DFT results

Crystal & Symmetry & Case & measured & Method & Remark & Result \\
\hline
C$_3$H$_6$O & P2$_1$/c & at 3 gigapascals & - & HSE06+BSE & - & E$_B$ of the lowest-lying direct exciton 2.821 eV; lowest dipole-allowed exciton energy 4.072 eV \\
B-tantala & - & - & Ta2O5 (phase not stated): refractive index 2.28 (at 400 nm) & G0W0+BSE & - & E$_B$ of the lowest-lying direct exciton 0.488 eV; lowest dipole-allowed exciton energy 4.385 eV; BSE refractive index at 589 nm 2.405 \\
ClHNiO & Cm & up-up-down magnetic order & - & G0W0+BSE & - & E$_B$ of the lowest-lying direct exciton 4.597 eV; lowest dipole-allowed exciton energy 5.320 eV \\
C$_4$Cl$_6$ & C2/m & at 1.5 gigapascals & - & HSE06+BSE & - & E$_B$ of the lowest-lying direct exciton 1.969 eV; lowest dipole-allowed exciton energy 4.392 eV; BSE refractive index at 589 nm 1.855 \\
CF5NS2 & P-1 & +2% biaxial strain in the (100) plane, other dimensions held & - & HSE06+BSE & - & E$_B$ of the lowest-lying direct exciton 3.702 eV \\
hafnia & Pa$\bar{3}$ & - & HfO2 (phase not stated): refractive index 1.95 (infrared) & G0W0+BSE & - & E$_B$ of the lowest-lying direct exciton 0.538 eV; lowest dipole-allowed exciton energy 5.527 eV; reflectivity R(λ = 589 nm) 14.17 %; optical constant n at 589 nm 2.207 \\
silver tricyanomethanide & Ima2 & at 6 gigapascals & - & HSE06+BSE & - & E$_B$ of the lowest-lying direct exciton 1.053 eV; lowest dipole-allowed exciton energy 3.641 eV; BSE refractive index at 589 nm 2.228 \\
Cl$_6$MgZn$_2$ & C2/m & at the lattice parameters of MgMn$_2$Cl$_6$ & - & HSE06+BSE & - & E$_B$ of the lowest-lying direct exciton 1.299 eV; lowest dipole-allowed exciton energy 5.062 eV; BSE refractive index at 589 nm 1.916 \\
CaF$_6$HgRb$_2$ & Fm$\bar{3}$m & - & - & G0W0+BSE & - & E$_B$ of the lowest-lying direct exciton 2.682 eV; BSE refractive index at 589 nm 1.486 \\
C$_6$H$_4$Br$_2$O$_2$S & Pc & +2% equibiaxial strain in (001) & - & HSE06+BSE & - & E$_B$ of the lowest-lying direct exciton 1.656 eV; lowest dipole-allowed exciton energy 3.484 eV \\
Cs2KHSe2O8 & C2/m & - & - & G0W0+BSE & - & E$_B$ of the lowest-lying direct exciton 2.517 eV; lowest dipole-allowed exciton energy 6.727 eV; BSE refractive index at 589 nm 1.572 \\
GeO$_4$Si & Fdd2 & - & - & HSE06+BSE & - & E$_B$ of the lowest-lying direct exciton 1.294 eV; BSE refractive index at 589 nm 1.618 \\
zircon-type lutetium orthovanadate & I4$_1$/amd & +3% equibiaxial strain in (001) & - & HSE06+BSE & doubtful & E$_B$ of the lowest-lying direct exciton 1.248 eV; lowest dipole-allowed exciton energy 4.052 eV; BSE refractive index at 589 nm 2.139 \\
F$_4$MgPb & Cmcm & at the lattice parameters of BaMgF$_4$ & - & HSE06+BSE & - & E$_B$ of the lowest-lying direct exciton 0.977 eV; lowest dipole-allowed exciton energy 5.681 eV; BSE refractive index at 589 nm 1.802 \\
double perovskite strontium aluminum tantalate & Fm$\bar{3}$m & under uniaxial strain of +2% in the [110] direction, other dimensions fixed & - & HSE06+BSE & - & E$_B$ of the lowest-lying direct exciton 0.715 eV; reflectivity R(λ = 589 nm) 13.87 %; optical constant n at 589 nm 2.187 \\
Cs2NaYbI6 & Fm-3m & - & - & HSE06+BSE & - & E$_B$ of the lowest-lying direct exciton 1.033 eV; BSE refractive index at 589 nm 2.146 \\